Simulation summary

As4Rh6Sc (P-6m2), neutral v_Rh defect (11-fold site), 33-atom cell, from the pure elements | GGA-PBEsol | formation energy E_f 0.9 eV
Ge2Se6Sn (C2/c) | HSE | average volume per atom 30 A^3/atom